First-principles data

According to r2SCAN+SOC, β-MoB (remark: not checked against measurements) has a ballistic-limit conductance per cross-sectional area, current crossing the (111) plane of 1.04 ×10¹⁵ S/m² and an average Sharvin conductance per unit area over all plane orientations of 1.03 ×10¹⁵ S/m².
According to HSE06, filled beta-Mn-type Mo3Pt2N (at the r2SCAN equilibrium geometry) has a ballistic-limit conductance per cross-sectional area, current crossing the (001) plane of 0.105 ×10¹⁵ S/m², a ballistic-limit conductance per cross-sectional area, current crossing the (110) plane of 0.101 ×10¹⁵ S/m² and a ballistic-limit conductance per cross-sectional area, current crossing the (111) plane of 0.103 ×10¹⁵ S/m².
At the LAK level, the rhenium nitride Re2N [#194] (at the r2SCAN equilibrium geometry) shows a ballistic-limit conductance per cross-sectional area, current crossing the (0001) plane of 0.536 ×10¹⁵ S/m², a ballistic-limit conductance per cross-sectional area, current crossing the (10-10) plane of 0.678 ×10¹⁵ S/m², a ballistic-limit conductance per cross-sectional area, current crossing the (11-20) plane of 0.691 ×10¹⁵ S/m² and a ballistic-limit conductance per cross-sectional area, current crossing the (10-11) plane of 0.692 ×10¹⁵ S/m².
According to r2SCAN, the strontium zinc germanide SrZn2Ge2 [#139] (at the r2SCAN equilibrium geometry) has a ballistic-limit conductance per cross-sectional area, current crossing the (001) plane of 0.205 ×10¹⁵ S/m², a ballistic-limit conductance per cross-sectional area, current crossing the (100) plane of 0.266 ×10¹⁵ S/m², a ballistic-limit conductance per cross-sectional area, current crossing the (110) plane of 0.259 ×10¹⁵ S/m², a ballistic-limit conductance per cross-sectional area, current crossing the (101) plane of 0.262 ×10¹⁵ S/m² and a ballistic-limit conductance per cross-sectional area, current crossing the (111) plane of 0.257 ×10¹⁵ S/m².
At the r2SCAN+SOC level, the platinum bismuth selenide Pt3Bi2Se2 [#199] (at the r2SCAN equilibrium geometry) shows a ballistic-limit conductance per cross-sectional area, current crossing the (001) plane of 0.197 ×10¹⁵ S/m², a ballistic-limit conductance per cross-sectional area, current crossing the (110) plane of 0.193 ×10¹⁵ S/m² and a ballistic-limit conductance per cross-sectional area, current crossing the (111) plane of 0.194 ×10¹⁵ S/m².
At the PBEsol level, Zr5Rh2In4 intermetallic [#55] (geometry optimized at the r²SCAN level, axis convention c < a < b) shows a ballistic-limit conductance per cross-sectional area, current crossing the (111) plane of 0.333 ×10¹⁵ S/m².
According to r2SCAN, the scandium platinum germanide ScPtGe [#62] (geometry optimized at the r²SCAN level, axis convention b < a < c) has a ballistic-limit conductance per cross-sectional area, current crossing the (001) plane of 0.298 ×10¹⁵ S/m², a ballistic-limit conductance per cross-sectional area, current crossing the (100) plane of 0.388 ×10¹⁵ S/m², a ballistic-limit conductance per cross-sectional area, current crossing the (010) plane of 0.564 ×10¹⁵ S/m², a ballistic-limit conductance per cross-sectional area, current crossing the (110) plane of 0.508 ×10¹⁵ S/m², a ballistic-limit conductance per cross-sectional area, current crossing the (101) plane of 0.359 ×10¹⁵ S/m² and a ballistic-limit conductance per cross-sectional area, current crossing the (011) plane of 0.520 ×10¹⁵ S/m².
At the r2SCAN+SOC level, D022 Al3Hf (at the r2SCAN equilibrium geometry) shows a ballistic-limit conductance per cross-sectional area, current crossing the (001) plane of 0.468 ×10¹⁵ S/m², a ballistic-limit conductance per cross-sectional area, current crossing the (100) plane of 0.514 ×10¹⁵ S/m², a ballistic-limit conductance per cross-sectional area, current crossing the (110) plane of 0.460 ×10¹⁵ S/m², a ballistic-limit conductance per cross-sectional area, current crossing the (101) plane of 0.508 ×10¹⁵ S/m² and a ballistic-limit conductance per cross-sectional area, current crossing the (111) plane of 0.467 ×10¹⁵ S/m².
According to r2SCAN+SOC, the rubidium silver fluoride RbAgF3 [#140] (at the r2SCAN equilibrium geometry) has a ballistic-limit conductance per cross-sectional area, current crossing the (001) plane of 0.269 ×10¹⁵ S/m², a ballistic-limit conductance per cross-sectional area, current crossing the (100) plane of 0.192 ×10¹⁵ S/m², a ballistic-limit conductance per cross-sectional area, current crossing the (110) plane of 0.177 ×10¹⁵ S/m², a ballistic-limit conductance per cross-sectional area, current crossing the (101) plane of 0.231 ×10¹⁵ S/m² and a ballistic-limit conductance per cross-sectional area, current crossing the (111) plane of 0.217 ×10¹⁵ S/m².
According to r2SCAN, ScNiSn intermetallic [#62] (geometry optimized at the r²SCAN level, axis convention b < a < c) has a ballistic-limit conductance per cross-sectional area, current crossing the (111) plane of 0.455 ×10¹⁵ S/m².
According to HSE06, the nickel boride NiB [#63] (geometry optimized at the r²SCAN level, axis convention a < c < b) has a ballistic-limit conductance per cross-sectional area, current crossing the (001) plane of 0.846 ×10¹⁵ S/m², a ballistic-limit conductance per cross-sectional area, current crossing the (100) plane of 0.612 ×10¹⁵ S/m², a ballistic-limit conductance per cross-sectional area, current crossing the (010) plane of 0.688 ×10¹⁵ S/m², a ballistic-limit conductance per cross-sectional area, current crossing the (110) plane of 0.623 ×10¹⁵ S/m², a ballistic-limit conductance per cross-sectional area, current crossing the (101) plane of 0.687 ×10¹⁵ S/m² and a ballistic-limit conductance per cross-sectional area, current crossing the (011) plane of 0.793 ×10¹⁵ S/m².
At the HSE06 level, YCd3 intermetallic [#225] (at the r2SCAN equilibrium geometry) shows a ballistic-limit conductance per cross-sectional area, current crossing the (001) plane of 0.452 ×10¹⁵ S/m², a ballistic-limit conductance per cross-sectional area, current crossing the (110) plane of 0.481 ×10¹⁵ S/m² and a ballistic-limit conductance per cross-sectional area, current crossing the (111) plane of 0.516 ×10¹⁵ S/m².
At the PBEsol level, CaCdSn intermetallic [#189] (at the r2SCAN equilibrium geometry) shows a ballistic-limit conductance per cross-sectional area, current crossing the (0001) plane of 0.0916 ×10¹⁵ S/m², a ballistic-limit conductance per cross-sectional area, current crossing the (10-10) plane of 0.118 ×10¹⁵ S/m², a ballistic-limit conductance per cross-sectional area, current crossing the (11-20) plane of 0.118 ×10¹⁵ S/m² and a ballistic-limit conductance per cross-sectional area, current crossing the (10-11) plane of 0.108 ×10¹⁵ S/m².
According to r2SCAN+SOC, Ni2In-type Zr2Al (at the r2SCAN equilibrium geometry) has a ballistic-limit conductance per cross-sectional area, current crossing the (0001) plane of 0.697 ×10¹⁵ S/m², a ballistic-limit conductance per cross-sectional area, current crossing the (10-10) plane of 0.514 ×10¹⁵ S/m², a ballistic-limit conductance per cross-sectional area, current crossing the (11-20) plane of 0.517 ×10¹⁵ S/m² and a ballistic-limit conductance per cross-sectional area, current crossing the (10-11) plane of 0.597 ×10¹⁵ S/m².
According to r2SCAN+SOC, Nb2CAs MAX phase (at the r2SCAN equilibrium geometry) has a ballistic-limit conductance per cross-sectional area, current crossing the (0001) plane of 0.626 ×10¹⁵ S/m², a ballistic-limit conductance per cross-sectional area, current crossing the (10-10) plane of 0.551 ×10¹⁵ S/m², a ballistic-limit conductance per cross-sectional area, current crossing the (11-20) plane of 0.553 ×10¹⁵ S/m² and a ballistic-limit conductance per cross-sectional area, current crossing the (10-11) plane of 0.561 ×10¹⁵ S/m².
According to r2SCAN, rutile NbO2 [#136] (at the r2SCAN equilibrium geometry) (remark: the lattice has imaginary phonons at 295 K in one or more functionals) has a ballistic-limit conductance per cross-sectional area, current crossing the (001) plane of 0.927 ×10¹⁵ S/m², a ballistic-limit conductance per cross-sectional area, current crossing the (100) plane of 0.450 ×10¹⁵ S/m², a ballistic-limit conductance per cross-sectional area, current crossing the (110) plane of 0.428 ×10¹⁵ S/m², a ballistic-limit conductance per cross-sectional area, current crossing the (101) plane of 0.859 ×10¹⁵ S/m² and a ballistic-limit conductance per cross-sectional area, current crossing the (111) plane of 0.808 ×10¹⁵ S/m².
According to r2SCAN+SOC, TaCr2 intermetallic [#194] (at the r2SCAN equilibrium geometry) has a ballistic-limit conductance per cross-sectional area, current crossing the (0001) plane of 0.631 ×10¹⁵ S/m², a ballistic-limit conductance per cross-sectional area, current crossing the (10-10) plane of 0.493 ×10¹⁵ S/m², a ballistic-limit conductance per cross-sectional area, current crossing the (11-20) plane of 0.512 ×10¹⁵ S/m² and a ballistic-limit conductance per cross-sectional area, current crossing the (10-11) plane of 0.525 ×10¹⁵ S/m².
At the r2SCAN+SOC level, NbPd2 intermetallic [#71] (r2SCAN-optimized geometry with lattice parameters a < b < c) shows a ballistic-limit conductance per cross-sectional area, current crossing the (001) plane of 0.585 ×10¹⁵ S/m², a ballistic-limit conductance per cross-sectional area, current crossing the (100) plane of 1.06 ×10¹⁵ S/m², a ballistic-limit conductance per cross-sectional area, current crossing the (010) plane of 0.920 ×10¹⁵ S/m², a ballistic-limit conductance per cross-sectional area, current crossing the (110) plane of 1.03 ×10¹⁵ S/m², a ballistic-limit conductance per cross-sectional area, current crossing the (101) plane of 1.04 ×10¹⁵ S/m² and a ballistic-limit conductance per cross-sectional area, current crossing the (011) plane of 0.871 ×10¹⁵ S/m².
At the LAK level, Cu2Al3 [P-3m1] (remark: not checked against measurements) shows a ballistic-limit conductance per cross-sectional area, current crossing the (0001) plane of 0.540 ×10¹⁵ S/m², a ballistic-limit conductance per cross-sectional area, current crossing the (10-10) plane of 0.560 ×10¹⁵ S/m², a ballistic-limit conductance per cross-sectional area, current crossing the (11-20) plane of 0.550 ×10¹⁵ S/m², a ballistic-limit conductance per cross-sectional area, current crossing the (10-11) plane of 0.553 ×10¹⁵ S/m² and an average Sharvin conductance per unit area over all plane orientations of 0.535 ×10¹⁵ S/m².
At the PBEsol level, Y2Rh3Sn5 intermetallic [#36] (geometry optimized at the r²SCAN level, axis convention a < c < b) shows a ballistic-limit conductance per cross-sectional area, current crossing the (111) plane of 0.469 ×10¹⁵ S/m².
At the RPBE level, B2 ScCu [Pm-3m] (remark: not checked against measurements) shows a ballistic-limit conductance per cross-sectional area, current crossing the (001) plane of 0.682 ×10¹⁵ S/m², a ballistic-limit conductance per cross-sectional area, current crossing the (110) plane of 0.754 ×10¹⁵ S/m², a ballistic-limit conductance per cross-sectional area, current crossing the (111) plane of 0.777 ×10¹⁵ S/m² and an average Sharvin conductance per unit area over all plane orientations of 0.751 ×10¹⁵ S/m².
According to HSE06, YPd intermetallic [#63] (geometry optimized at the r²SCAN level, axis convention a < c < b) has a ballistic-limit conductance per cross-sectional area, current crossing the (001) plane of 0.739 ×10¹⁵ S/m², a ballistic-limit conductance per cross-sectional area, current crossing the (100) plane of 0.546 ×10¹⁵ S/m², a ballistic-limit conductance per cross-sectional area, current crossing the (010) plane of 0.393 ×10¹⁵ S/m², a ballistic-limit conductance per cross-sectional area, current crossing the (110) plane of 0.550 ×10¹⁵ S/m², a ballistic-limit conductance per cross-sectional area, current crossing the (101) plane of 0.677 ×10¹⁵ S/m² and a ballistic-limit conductance per cross-sectional area, current crossing the (011) plane of 0.694 ×10¹⁵ S/m².
At the PBEsol level, Mo2Ni6P3 [Pmmn] (r2SCAN structure, axes a < c < b) shows a ballistic-limit conductance per cross-sectional area, current crossing the (111) plane of 0.388 ×10¹⁵ S/m².
According to r2SCAN+SOC, the yttrium copper germanide Y2CuGe6 [#38] (geometry optimized at the r²SCAN level, axis convention b < a < c) has a ballistic-limit conductance per cross-sectional area, current crossing the (001) plane of 0.226 ×10¹⁵ S/m², a ballistic-limit conductance per cross-sectional area, current crossing the (100) plane of 0.338 ×10¹⁵ S/m², a ballistic-limit conductance per cross-sectional area, current crossing the (010) plane of 0.355 ×10¹⁵ S/m², a ballistic-limit conductance per cross-sectional area, current crossing the (110) plane of 0.315 ×10¹⁵ S/m², a ballistic-limit conductance per cross-sectional area, current crossing the (101) plane of 0.335 ×10¹⁵ S/m² and a ballistic-limit conductance per cross-sectional area, current crossing the (011) plane of 0.352 ×10¹⁵ S/m².